Computed values

tetragonal Zn$_4$LaMg$_2$ (I4/mmm), neutral La vacancy (VLa), supercell size: 28 atoms, reference: pure elements by hybrid DFT (HSE06) (remark: doubtful: it includes the strain energy of another functional's geometry) => E$_{form}$ 1.78 eV
La3RhAg2In3 (P31m), neutral La vacancy, 27-atom cell, from the pure elements by optB88-vdW (remark: doubtful: it includes the strain energy of another functional's geometry) => E$_{form}$ 2.47 eV
SrLaGe4 (I-4m2), neutral Sr-on-La antisite, 30-atom cell, from the pure elements by DFT (r2SCAN) => E$_{form}$ 0.61 eV
trigonal SnZn$_8$Mg$_3$ (P3m1), neutral Zn-on-Mg antisite (ZnMg) (next to 3 Mg, 1 Sn and 12 Zn), supercell size: 36 atoms, reference: pure elements by DFT-PBEsol => E$_{form}$ 0.68 eV
triclinic AlIn$_5$PSb$_5$ (P1), neutral Al-on-In antisite (AlIn) (site 1 of 5), supercell size: 36 atoms, reference: pure elements by DFT (LDA) (remark: doubtful: it includes the strain energy of another functional's geometry) => E$_{form}$ -0.21 eV
rhombohedral GaPd$_2$Sr (R$\bar{3}$m), neutral Ga vacancy (VGa) (site 1 of 2), supercell size: 48 atoms, reference: pure elements by DFT-PBEsol => E$_{form}$ 2.27 eV
double perovskite InNaRb$_2$F$_6$, neutral F interstitial (F$_\text{i}$), supercell size: 30 atoms, reference: pure elements by DFT (r2SCAN) => E$_{form}$ 0.63 eV
TaNbO4 (I41), neutral O vacancy (site 4 of 4), 24-atom cell, from the pure elements by hybrid DFT (HSE06) => E$_{form}$ 6.23 eV
WMo3S2Se6 (Pm), neutral S vacancy (next to 1 Mo and 2 W), 24-atom cell, from the pure elements by hybrid DFT (HSE06) (remark: doubtful: it includes the strain energy of another functional's geometry) => E$_{form}$ 3.57 eV
rhombohedral Y$_8$CSe$_3$S$_4$ (R$\bar{3}$m), neutral Y vacancy (VY) (next to 3 S and 3 Se), supercell size: 32 atoms, reference: pure elements by hybrid DFT (HSE06) (remark: doubtful: it includes the strain energy of another functional's geometry) => E$_{form}$ 1.12 eV
tetragonal Zn$_4$AgCa$_2$Ge$_3$ (P$\bar{4}$m2), neutral Ag-on-Zn antisite (AgZn) (site 3 of 3), supercell size: 30 atoms, reference: pure elements by hybrid DFT (HSE06) (remark: doubtful: it includes the strain energy of another functional's geometry) => E$_{form}$ 0.41 eV
Zr2PtSi2 (Immm), neutral Pt-on-Si antisite, 35-atom cell, from the pure elements by DFT (r2SCAN) => E$_{form}$ 0.45 eV